{"formula": "Ba2Ag5BiSe2S4", "sg": "#12", "xc": "rev-vdW-DF2", "remark": "doubtful: it includes the strain energy of another functional's geometry", "energy of mixing from Ba2Ag5BiS6 and Ba2Ag5BiSe6 in the C2/m structure [meV/atom]": 3.4}